First-principles data

harmonic transition-state theory on RPBE//rev-vdW-DF2 run on step in which adsorbed SiH4 and adsorbed F react to give adsorbed SiH3 and adsorbed HF on Si/Ti-terminated Ti5Si3(0001) (remark: the program warned about an electronic state; a lower path, on which other bonds change too, may exist; a much lower path may exist) finished: log10 of the forward rate constant in s⁻¹ at 200 °C, per site at unit coverages = -15.1, log10 of the forward rate constant in s⁻¹ at 300 °C, per site at unit coverages = -10.1, log10 of the forward rate constant in s⁻¹ at 400 °C, per site at unit coverages = -6.5, common logarithm of the rate constant of the back reaction in s⁻¹ per site, at 300 °C and unit coverages = 7.0
PBE0-D3(BJ)//ωB97X-D3(BJ) run on the gas-phase oxidative addition Rh(hfac)(CO) + HCl → RhH(hfac)Cl(CO), hfac: hexafluoroacetylacetonate (remark: the same calculation in ωB97M-V missed its lab check on activation energies) finished: H(TS) − ΣH(isolated starting reactants) at 298 K for step 2 of 2 on the singlet path = -82.1 kJ mol⁻¹
r2SCAN+rVV10 run on bare α-quartz SiO2(0001), closed by siloxane bridges, etch step (*O)3SiF + HCl(g) → (*O)2SiClF + *OH (HCl breaking the Si-O back bond; once the site has reacted with 1 HF), 1.44 nm² cell finished: zero-point energy correction to the barrier relative to the adsorbed reactant = 0.01 eV, zero-point vibrational energy (ZPVE) contribution to the transition state energy relative to isolated reactants = 0.04 eV, ΔZPE for reactant adsorption = 0.03 eV, zero-point energy difference, product minus isolated reactants = 0.11 eV
rev-vdW-DF2 run on Ti(C6H6)2 adsorbed on the Si-terminated (111) face of C54-type TiSi2 after preadsorption of 17.6 Ti atoms per nm², surface cell area 1.82 nm² (remark: it may split as it lands) finished: sum of net atomic Bader charges over the adsorbate = -2.51 e, change in work function due to adsorption = -0.26 eV, highest harmonic wavenumber of the adsorbate = 3098 cm-1
r2SCAN ΔSCF run on amorphous Ga-Zn mixed oxide with a molar Ga-to-Zn ratio of 5:1, Ga atom (with a share of the trapped electrons; neighbours O at 1.87, 1.88 and 1.93 Å; nearest metal Ga at 2.40 Å; 1.57 Å from the defect) at an O vacancy (charge 0; the missing O was bonded to 3 Ga; nearest metals Ga at 1.4 Å, Ga at 1.6 Å, Ga at 2.6 Å, Ga at 3.3 Å and Ga at 3.3 Å) (remark: not checked against measurements; a learned potential made the glass; includes a lasting rearrangement of the glass) finished: XPS chemical shift ΔEb of the Ga 2p level relative to its mean in the defect-free film = -0.28 eV
DFT-r2SCAN run on MgAl2O4 spinel, point defect Ta_Mg (remark: the spin is unsure) finished: μ_Ta in the PAW sphere at defect charge state q = +1 = 1.46 μ_B, μ_Ta in the PAW sphere at defect charge state q = 0 = 1.77 μ_B, μ_Ta in the PAW sphere at defect charge state q = -1 = 1.08 μ_B
DFT-HSE06 run on rutile SnO2 (P42/mnm), Al on Sn's site next to Ga on Sn's site, charge -1, spin 1/2, about Cs symmetry, nucleus: Sn with 6 O at 2.04 to 2.19 Å, 2.19 Å from the atom with the most spin (remark: the isotropic part lacks core polarization) finished: principal ¹¹⁹Sn hyperfine coupling constant of smallest magnitude = 135 MHz, intermediate-magnitude principal value of the ¹¹⁹Sn hyperfine tensor = 139 MHz, tin-119 hyperfine tensor eigenvalue with the largest absolute value = 161 MHz
RPBE on rescaled r2SCAN geometries run on added bromine atom in amorphous Ru50Ta50, in one cell, at the most stable site, with nearby atoms Ru 2.43, Ru 2.49, Ta 2.50, Ru 2.63, Ta 2.65, Ta 2.72, Ta 3.20 Å away, without zero-point energy (remark: not checked against measurements; a most stable site has a host atom moved to another place, and a lower one may have been missed; a learned potential made the glass) finished: solution energy per atom at the most stable site relative to Br2 gas = 1.90 eV
r2SCAN-D4/SMD//B3LYP-D4 run on aqueous Si(OH)3-OSiH3 + H3PO4 reaction (Si–O cleavage, SiO2 cluster model), associative pathway, 6 additional explicit waters, etchant concentration 1 mol/L (remark: this method missed its lab check) finished: reactant-complex free energy at 25 °C, referenced to the free reactants = 11.7 kJ mol⁻¹, Gibbs energy of activation Δ‡G for TS1 measured from the isolated reactants (formation of the Si-O bond, 25 °C) = 52.3 kJ mol⁻¹, Gibbs free energy of the first intermediate (adduct) relative to the separated reactants at 25 °C = 44.6 kJ mol⁻¹, free energy of the third transition state (Si-O bond breaking) with respect to the isolated reactants at 25 °C = 67.4 kJ mol⁻¹, ΔG(separated reactants → product complex) at 25 °C = 26.7 kJ mol⁻¹
HSE06 ΔSCF on r2SCAN+rVV10 geometries run on amine-functionalized monoclinic HfO2(001) bearing 3.8 bridging NH2 and 3.8 bridging OH groups per square nanometer, surface Hf atom (bonded to 5 O and N, and to O of the adsorbate; 1.1 Å below the adsorbate-free surface's top heavy atom) beside intact adsorbed O3, adsorption density 0.95 nm⁻² (remark: its lab check passed, but had no case like this; the surface is metastable, as it has a lower form; its calibration, in a metal, may not carry over; at best metastable, as a reacted form is lower; a bond of the surface opens; less sure for a transition metal in a compound) finished: Hf 4f7/2 binding energy (referenced to the vacuum level of the adsorbate-free surface, calibrated to one measured line) = 20.55 eV
harmonic transition-state theory on optB88-vdW//rev-vdW-DF2 run on reaction Mo(PhEt)2* → Mo(cyclo[C(CHCH3)CHCHCHCHCH])(PhEt)* + H* on Mo(321), PhEt: ethylbenzene (remark: the same calculation in rev-vdW-DF2 missed its lab check on barriers; an adsorbate's ring lies on the surface, and has nearly left its metal) finished: log10(kf/s⁻¹) at 200 °C = 8.4, log10(kf/s⁻¹) at 300 °C = 9.1, log10(kf/s⁻¹) at 400 °C = 9.6
PBEsol on r2SCAN geometries run on lithium in place of an tantalum atom in amorphous Ru37Ta37N26, averaged over sites (remark: not checked against measurements; a learned potential made the glass; only 2 sites gave a value; sites were chosen for an easy hop of the host's atom) finished: defect-pair binding energy with a neighbouring V_Ta (positive: attractive, negative: repulsive) = -0.11 eV
HISS + one-dimensional multiphonon theory with HSE06 coupling run on 4H-SiC (P63mc), Si_C-Vac_C associate, hexagonal and quasi-cubic C sites, net spin 1 μB at charge +1 and 0 μB at charge 0, metastable configuration at charge +1 (remark: from an extrapolated curve; such values missed their lab check badly, and real capture can be far faster) finished: direct non-radiative multiphonon capture cross-section for holes at room temperature, defect initially in charge state 0 = 1.8e-17 cm²
rev-vdW-DF2 run on clean Ge(001)-2×1, band of the bend of GeH bonded to three Ge (2 modes per cell) at the reacting site after the step AsH3(g) → AsH2* + H* (at the two atoms of one dimer (bare Ge and bare Ge)), 2.6 nm² cell (remark: not checked against measurements; the product may have lower forms) finished: IR band intensity per simulation cell (electric field along the surface normal) = 0.7 km/mol
DFT-r2SCAN run on wurtzite AlN (P63mc), Vac_N-H_i associate, charge -1, C1 but nearly Cs symmetry, atom: the defect's H, with 3 Al as neighbours finished: maximum eigenvalue of the atom's 3×3 on-site Hessian block (all other atoms frozen) = 16.9 eV/Å², middle eigenvalue of the on-site force-constant matrix with all other atoms held fixed = 5.87 eV/Å², on-site force constant along the softest direction (all other atoms fixed) = 4.57 eV/Å², ΔZPE (H − D, harmonic approximation) = 81 meV
optB88-vdW//rev-vdW-DF2 run on AlHCl on the mixed aluminum/ruthenium-terminated RuAl (110) surface (remark: the same calculation in rev-vdW-DF2 missed its lab check) finished: reaction energy for formation from Al(s) and HCl(g) = -3.42 eV
r2SCAN+rVV10 run on bare Co(0001), O atom (in C4O4W; bonded to C; one of 3 alike) of the adsorbed product of the step W(CO)5* → W(CO)4* + CO* (earlier: W(CO)6 dissociates at its bond to CO), coverage 1.19 per nm² (remark: the product may have lower forms) finished: O-C bond distance = 1.14 Å, height above the topmost non-hydrogen atom of the adsorbate-free surface = 5.0 Å
B3LYP-D4/C-PCM run on the third intermediate in the aqueous cleavage of the B-N bond of B(NH2)2-NHB(NH2)2 (a cluster model of boron nitride) by HF, 3 further explicit waters, etchant at 1 mol/L, associative path; at this point: adduct finished: r(B–N_leaving) = 1.623 Å, B-F bond length (entering group) = 1.464 Å, ∠(new ligand–central atom–leaving group) = 103 deg
PBEsol ΔSCF on r2SCAN+rVV10 geometries run on bare In0.5Ga0.5As(110) surface, C atom (bonded to H, N and C; one of 2 alike) of intact adsorbed pyridine, adsorption density 0.69 nm⁻² (remark: not checked against measurements; the alloy is an ordered stand-in; less sure, as electrons probably drifted into a level that the hole pulls down) finished: C 1s binding energy shift with respect to C bonded to H, N and C in pyridine vapor = -0.55 eV
DFT-PBEsol run on 8-formula-unit SrTiO3 perovskite supercell with 6 Ca substituted for Sr and 6 Zr for Ti, stress-free P1 structure, one SQS configuration (remark: not checked against measurements) finished: lowest optical phonon frequency ω(Γ) for the 40-atom cell with no LO-TO correction = 62 cm-1, frequency of the highest zone-center optical mode (40 atoms per cell, no LO/TO splitting) = 780 cm-1
DFT-r2SCAN run on 2H-WSe2, O_Se-O_Se associate, 2H polytype, at the measured lattice, charge 0, D3h symmetry, local vibrational mode: the 4th highest of 4, shared by the defect's O and O, 2-fold degenerate finished: fraction of the mode's kinetic energy on one of the two O atoms of the defect = 0.50, mode kinetic energy fraction on the second of the defect's two O atoms = 0.48
r2SCAN molecular dynamics run on clean m-ZrO2(-111), recoil ejection of O from the surface, one trajectory, outermost O atom with 2 O-Zr bonds to the surface given 13.18 eV at 25° from the outward surface normal, random unshadowed azimuth, cell area 1.33 nm², T = 0 K finished: attractive force drawing O back to the surface after 58.09 fs = 0.48 eV/Å
r2SCAN+rVV10//rev-vdW-DF2 run on CH3C(O)2CHC(C)O(ads) → CH3C(O)O(ads) + CHC(C)O(ads) on Ir(100) (remark: the same calculation in rev-vdW-DF2 missed its lab check) finished: ETS − EIS, with the adsorbed reactant as initial state = 0.91 eV
DFT-r2SCAN run on amorphous In-Ga oxide (In:Ga = 2:1), In atom (bonded to 6 O; 3.32 Å from the defect) at an O vacancy with one H 4.4 Å away (charge +1; as H on metal; the missing O was bonded to 1 In and 2 Ga; the metals nearest to the vacant site are Ga at 2.1 Å, Ga at 2.5 Å, In at 2.7 Å, In at 3.1 Å and Ga at 3.2 Å) (remark: not checked against measurements; a learned potential made the glass; without the cell's charged background, about 0.2 eV higher per unit of positive charge; with the core hole its sign may differ) finished: initial-state ΔBE(In 1s) vs. the In mean in the defect-free film = 0.41 eV, In 1s binding energy shift in the initial-state approximation, relative to the same atom without the defect = 0.28 eV